DFT results

DFT (r2SCAN) predicts that CuDyGe in P6₃mc has a per-atom electron population of the occupied Dy(5d) states of 2.2, a mean energy of the filled dysprosium 5d states measured from the Fermi level of -3.02 eV, a per-atom electron population of the occupied Cu(3d) states of 9.7, a mean energy of the filled copper 3d states measured from the Fermi level of -3.64 eV, a per-atom electron population of the occupied Ge(4s) states of 1.4 and a mean energy of the filled germanium 4s states measured from the Fermi level of -9.19 eV.
r²SCAN+rVV10 gives Rb2SnSe2S in P-1 a per-atom electron population of the occupied Rb(4p) states of 6.0, an occupied Rb 4p band centre relative to the VBM of -10.04 eV, a per-atom electron population of the occupied Sn(5s) states of 1.2, an occupied Sn 5s band centre relative to the VBM of -7.65 eV, a per-atom electron population of the occupied Sn(5p) states of 2.1 and a per-atom electron population of the occupied Se(4p) states of 4.9.
r²SCAN+U predicts that CoBa₂SbO₆ in I4/mmm has a per-atom electron population of the occupied Ba(5p) states of 5.9, an occupied Ba 5p band centre relative to the VBM of -10.08 eV, a per-atom electron population of the occupied Co(3d) states of 6.8, an occupied Co 3d band centre relative to the VBM of -4.82 eV, a per-atom electron population of the occupied Sb(5s) states of 0.7 and an occupied Sb 5s band centre relative to the VBM of -7.96 eV.
DFT (r2SCAN) gives PtNi₉Ge₂ in P4/mmm a per-atom electron population of the occupied Ni(3d) states of 8.8, a mean energy of the filled nickel 3d states measured from the Fermi level of -2.08 eV, a per-atom electron population of the occupied Pt(5d) states of 9.0, a mean energy of the filled platinum 5d states measured from the Fermi level of -4.02 eV, a per-atom electron population of the occupied Ge(4s) states of 1.5 and a mean energy of the filled germanium 4s states measured from the Fermi level of -9.95 eV.
DFT (r2SCAN) predicts that Al₄FeY in P2₁/m has a per-atom electron population of the occupied Y(4d) states of 2.3, a mean energy of the filled yttrium 4d states measured from the Fermi level of -2.39 eV, a per-atom electron population of the occupied Fe(3d) states of 7.0, a mean energy of the filled iron 3d states measured from the Fermi level of -2.08 eV, a per-atom electron population of the occupied Al(3p) states of 2.2 and a mean energy of the filled aluminum 3p states measured from the Fermi level of -3.33 eV.
DFT (r2SCAN) predicts that Pd₆YSi₄ in P6̄m2 has a per-atom electron population of the occupied Y(4d) states of 2.1, a mean energy of the filled yttrium 4d states measured from the Fermi level of -2.98 eV, a per-atom electron population of the occupied Pd(4d) states of 9.2, a mean energy of the filled palladium 4d states measured from the Fermi level of -4.25 eV, a per-atom electron population of the occupied Si(3p) states of 2.8 and a mean energy of the filled silicon 3p states measured from the Fermi level of -4.36 eV.
DFT (r2SCAN) predicts that Sn₈Au₃Pd₂ in P2/m has a per-atom electron population of the occupied Pd(4d) states of 9.3, a mean energy of the filled palladium 4d states measured from the Fermi level of -3.64 eV, a per-atom electron population of the occupied Au(5d) states of 9.6, a mean energy of the filled gold 5d states measured from the Fermi level of -5.23 eV, a per-atom electron population of the occupied Sn(5s) states of 1.6 and a mean energy of the filled tin 5s states measured from the Fermi level of -7.06 eV.
DFT (r2SCAN) gives Co₈LaCa₃P₈ in P4/mmm a per-atom electron population of the occupied La(5d) states of 2.2, a mean energy of the filled lanthanum 5d states measured from the Fermi level of -3.04 eV, a per-atom electron population of the occupied La(4f) states of 0.2, a mean energy of the filled lanthanum 4f states measured from the Fermi level of -1.89 eV, a per-atom electron population of the occupied Co(3d) states of 8.0 and a mean energy of the filled cobalt 3d states measured from the Fermi level of -2.25 eV.